Calculated properties

- the reaction CH3NH2* → CH2NH2* + H* on Al/Cu-terminated θ-CuAl2(101): optB88-vdW//rev-vdW-DF2 (remark: the same calculation in rev-vdW-DF2 missed its lab check) energy barrier for the surface reaction from the adsorbed initial state 1.73 eV, transition-state level on the energy profile, with the gas-phase reactant as zero 0.67 eV
- Rh(Me-amd)(CO)2* → Rh(CH3NC(CH3)NCH2)(CO)2* + H* on Rh(111) with 7.6 CO nm⁻² preadsorbed, 1.57 nm² cell, Me-amd: N,N'-dimethylacetamidinate: optB88-vdW//rev-vdW-DF2 (remark: the same calculation in rev-vdW-DF2 missed its lab check on clean surfaces' barriers) energy barrier for the surface reaction from the adsorbed initial state 0.39 eV, difference in gas-referenced transition-state energy between the covered and clean surfaces (covered − clean) 0.60 eV
- adsorbed acetylacetonate decomposing to CH3C(O)CC(CH3)O* + H* on an Co/Si-terminated CoSi2(110) slab, acac: acetylacetonate: rev-vdW-DF2 (remark: this method missed its lab check) energy barrier for the surface reaction from the adsorbed initial state 0.66 eV
- the reaction cyclo[C(CH3)CCCHCH(O)]* → cyclo[C(CH2)CCCHCH(O)]* + H* on Ir(100): optB88-vdW//rev-vdW-DF2 (remark: the same calculation in rev-vdW-DF2 missed its lab check) energy barrier for the surface reaction from the adsorbed initial state 0.82 eV
- reaction Ni(EtCp)2* → Ni(EtCp)* + (EtCp)* on Ni/Si-terminated NiSi(111) precovered with 2.6 H per nm², slab cell with a surface area of 1.54 nm²: optB88-vdW//rev-vdW-DF2 (remark: the same calculation in rev-vdW-DF2 missed its lab check on clean surfaces' barriers; DFT didn't follow the whole path) energy barrier for the surface reaction from the adsorbed initial state 1.35 eV
- the reaction AlH(Me-amd)* → Al(Me-amd)* + H* on Cu(111), Me-amd: N,N'-dimethylacetamidinate: rev-vdW-DF2 (remark: this method missed its lab check) energy barrier for the surface reaction from the adsorbed initial state 0.11 eV
- Mo(CO)4* dissociating to Mo(CO)3* + CO* on Mo/Si-terminated tetragonal MoSi2 (110): RPBE//rev-vdW-DF2 (remark: a ligand is bound by another atom than usual; the top lies below the separated reactants or products) energy barrier for the surface reaction from the adsorbed initial state -0.11 eV
- reaction Mo(CH2CHCH2)Cp(CO)2* → Mo(cyclo[CCHCHCHCH])(CH2CHCH2)(CO)2* + H* on Mo(110) precovered with 9.1 NH per nm², slab cell with a surface area of 1.75 nm²: optB88-vdW//rev-vdW-DF2 (remark: the same calculation in rev-vdW-DF2 missed its lab check on clean surfaces' barriers; the layer has a lower arrangement that the search missed; the barrier may be too high, as the path starts above the reactants' lowest state; the layer rearranges into a higher form than its reference, and a lower one may exist) energy barrier for the surface reaction from the adsorbed initial state 2.56 eV, transition-state level on the energy profile, with the gas-phase reactant as zero -0.14 eV, difference in gas-referenced transition-state energy between the covered and clean surfaces (covered − clean) 3.67 eV
- reaction TiCpCl3* → TiCl3* + (Cp)* on Si/Ti-terminated C54-TiSi2(131) (axes a < b < c): optB88-vdW//rev-vdW-DF2 (remark: the same calculation in rev-vdW-DF2 missed its lab check; it probably has a faster way to split; DFT didn't follow the whole path) energy barrier for the surface reaction from the adsorbed initial state 1.12 eV, transition-state level on the energy profile, with the gas-phase reactant as zero -1.74 eV
- reaction Pt(CH3)(cod)* → Pt(cod)* + CH3* on Pt(111), cod: 1,5-cyclooctadiene: RPBE//rev-vdW-DF2 energy barrier for the surface reaction from the adsorbed initial state 0.34 eV
- reaction cyclo[CCHCHCHCH]* → CHCHCHCHC* on Al/Ru-terminated RuAl(110): rev-vdW-DF2 (remark: this method missed its lab check) energy barrier for the surface reaction from the adsorbed initial state 0.54 eV
- SiH2I2* → SiH2I* + I* on Si-terminated IrSi(011) (b < a < c) with 5.1 F nm⁻² preadsorbed, slab cell with a surface area of 1.57 nm²: r²SCAN+rVV10//rev-vdW-DF2 (remark: the same calculation in rev-vdW-DF2 missed its lab check on clean surfaces' barriers; it may split as it lands) energy barrier for the surface reaction from the adsorbed initial state 0.55 eV
- reaction NiCp(NO)* → Ni(Cp)* + NO* on Al/Ni-terminated NiAl(110) precovered with 4.3 C2H5 per nm², slab cell with a surface area of 0.94 nm²: rev-vdW-DF2 (remark: this method missed its lab check on clean surfaces' barriers; the layer rearranges into a higher form than its reference, and a lower one may exist; the barrier may be too high, as the path starts above the reactants' lowest state) energy barrier for the surface reaction from the adsorbed initial state 0.80 eV
- formation of AlI2* and I* from AlI3* on the Al/Sc-terminated Al3Sc(111) slab with Al preadsorbed at an areal density of 16.4 nm⁻², slab cell with a surface area of 1.16 nm²: optB88-vdW//rev-vdW-DF2 (remark: the same calculation in rev-vdW-DF2 missed its lab check on clean surfaces' barriers; the surface itself rearranges; the layer rearranges into a lower form than its reference; an adsorbed state may be short-lived; counts from the reactant's rearranged layer; the top lies below the separated reactants or products) energy barrier for the surface reaction from the adsorbed initial state -0.02 eV
- the reaction N2H4* → NH2NH* + H* on Ru(10-15) precovered with 5.9 C2H5 per nm², 1.35 nm² cell: optB88-vdW//rev-vdW-DF2 (remark: the same calculation in rev-vdW-DF2 missed its lab check on clean surfaces' barriers; the layer has a lower arrangement that the search missed; the barrier may be too high, as the path starts above the reactants' lowest state; the search may have missed a lower arrangement of the layer) energy barrier for the surface reaction from the adsorbed initial state 0.90 eV, difference in gas-referenced transition-state energy between the covered and clean surfaces (covered − clean) 1.23 eV
- the reaction SiH3CH3* → CH3* + SiH3* on Si-terminated tetragonal WSi2(112) precovered with 4.8 CH3 per nm², 1.24 nm² cell: rev-vdW-DF2 (remark: this method missed its lab check on clean surfaces' barriers; the surface itself rearranges; the layer rearranges into a higher form than its reference, and a lower one may exist; DFT didn't follow the whole path; further bonds break past the saddle) energy barrier for the surface reaction from the adsorbed initial state 1.77 eV, E_TS − E(separately adsorbed products) 1.00 eV, transition-state level on the energy profile, with the gas-phase reactant as zero 1.55 eV, difference in gas-referenced transition-state energy between the covered and clean surfaces (covered − clean) 0.66 eV
- reaction MeCpH* → (MeCp)* + H* on Si-terminated HfSi(210) (axes b < c < a), MeCpH: 1-methylcyclopentadiene: rev-vdW-DF2 (remark: this method missed its lab check; the saddle is mainly another motion than the bond's breaking) energy barrier for the surface reaction from the adsorbed initial state 0.56 eV, transition-state level on the energy profile, with the gas-phase reactant as zero -0.69 eV
- reaction Al(N(CH3)2)(dmap)* → Al(N(CH3)2)* + dmap* on Al-terminated Ni2Al3(10-11), dmap: 1-dimethylamino-2-propoxide: r²SCAN+rVV10//rev-vdW-DF2 (remark: the same calculation in rev-vdW-DF2 missed its lab check) energy barrier for the surface reaction from the adsorbed initial state 1.99 eV
- the reaction SiH* → H* + Si* on Si-terminated Mo3Si(110) precovered with 8.9 C per nm², 1.35 nm² cell: RPBE//rev-vdW-DF2 (remark: the surface itself rearranges; the layer rearranges into a higher form than its reference, and a lower one may exist; the barrier may be far too high, as the path may not begin at the reactant's lowest pose; may include a further rebuilding of the surface) energy barrier for the surface reaction from the adsorbed initial state 0.92 eV
- Hf(NH3)I2* → Hf(NH2)I2* + H* on Hf/N-terminated HfN(100): optB88-vdW//rev-vdW-DF2 (remark: the same calculation in rev-vdW-DF2 missed its lab check; the barrier may be too low, as DFT didn't follow the whole path) energy barrier for the surface reaction from the adsorbed initial state 0.63 eV
- the reaction Al(N(CH3)2)2(Cp)* → Al(N(CH3)2)2* + (Cp)* on Al-terminated D023-ZrAl3(110): rev-vdW-DF2 (remark: this method missed its lab check) energy barrier for the surface reaction from the adsorbed initial state 0.51 eV, transition-state level on the energy profile, with the gas-phase reactant as zero -2.56 eV
- the reaction HCl* → Cl* + H* on Ni-terminated δ-Ni2Si(100) (axes b < a < c) precovered with 5.7 Cl per nm², 1.05 nm² cell: optB88-vdW//rev-vdW-DF2 (remark: the same calculation in rev-vdW-DF2 missed its lab check on clean surfaces' barriers; an adsorbed state may be short-lived) energy barrier for the surface reaction from the adsorbed initial state 0.40 eV
- dissociation of adsorbed MoOBr3 into MoOBr2* and Br* on Si-terminated Mo5Si3(110): r²SCAN+rVV10//rev-vdW-DF2 (remark: the same calculation in rev-vdW-DF2 missed its lab check; the barrier may be too low, as DFT didn't follow the whole path) energy barrier for the surface reaction from the adsorbed initial state 0.25 eV
- SiH3N(CH3)2* → SiH2N(CH3)2* + H* over Si-terminated NbSi2(10-12) in the presence of 7.8 CH3 per nm², slab cell with a surface area of 1.53 nm²: rev-vdW-DF2 (remark: this method missed its lab check on clean surfaces' barriers; the surface itself rearranges; may include a further rebuilding of the surface; getting through the layer probably has a higher barrier) energy barrier for the surface reaction from the adsorbed initial state 0.41 eV, transition-state level on the energy profile, with the gas-phase reactant as zero 0.05 eV
- dissociation of adsorbed SiH3CH3 into adsorbed SiH2CH3 and H on CH3-precovered Co/Si-terminated CoSi(100) (6.8 CH3/nm²), slab cell with a surface area of 1.17 nm²: rev-vdW-DF2 (remark: this method missed its lab check on clean surfaces' barriers; the layer rearranges into a higher form than its reference, and a lower one may exist) energy barrier for the surface reaction from the adsorbed initial state 0.19 eV, E_TS − E(separately adsorbed products) 0.48 eV, difference in gas-referenced transition-state energy between the covered and clean surfaces (covered − clean) 0.76 eV
- reaction Rh(PF3)* → Rh* + PF3* on Al/Rh-terminated RhAl(110) precovered with 11.9 Al per nm², slab cell with a surface area of 1.01 nm²: rev-vdW-DF2 (remark: this method missed its lab check on clean surfaces' barriers) energy barrier for the surface reaction from the adsorbed initial state 0.69 eV, E_TS − E(separately adsorbed products) 0.22 eV, difference in gas-referenced transition-state energy between the covered and clean surfaces (covered − clean) -2.51 eV
- SiHCl3(ad) → SiHCl2(ad) + Cl(ad) on RuSi(110) (CsCl prototype, Ru/Si-terminated) with Ru precoverage 16.5 nm⁻², slab cell with a surface area of 0.97 nm²: optB88-vdW//rev-vdW-DF2 (remark: the same calculation in rev-vdW-DF2 missed its lab check on clean surfaces' barriers; the program warned about an electronic state; an adsorbed state may be short-lived; it may split as it lands; the saddle is mainly another motion than the bond's breaking; further bonds break past the saddle) energy barrier for the surface reaction from the adsorbed initial state 0.10 eV